Simulation summary

crystal, system, method, remark, result
a-In-Ga-O (cation ratio In:Ga = 1:2), "O atom (bonded to 1 In and 2 Ga; 3.77 Å from the defect) at an O vacancy with one H 4.3 Å away (charge +1; as H on metal; the missing O was bonded to 1 In and 2 Ga; the metals nearest to the vacant site are Ga at 1.9 Å, In at 2.0 Å, Ga at 2.3 Å, In at 2.9 Å and Ga at 3.5 Å)", r²SCAN, "not checked against measurements; a learned potential made the glass; without the cell's charged background, about 0.2 eV higher per unit of positive charge; with the core hole its sign may differ", initial-state O 1s core-level shift (CLS) from the mean O binding energy in the defect-free film -0.05 eV; initial-state ΔBE(O 1s) vs. the same atom without the defect -0.10 eV
a-In-Zn-O (cation ratio In:Zn = 2:1), "O atom (neighbours In at 2.04 Å (which has 6 O), In at 2.05 Å (5 O), In at 2.11 Å (5 O)), defect-free, quenched sample 8", r²SCAN, not checked against measurements; a learned potential made the glass, initial-state O 1s core-level shift (CLS) from the mean O binding energy in the defect-free film -0.46 eV